Computed values

BaSrZn4In2Ga2 [Amm2] | HISS | calculated E_gap: 0.00 eV
MgCuP [P4/nmm] | HSE06 | calculated E_gap: 0.67 eV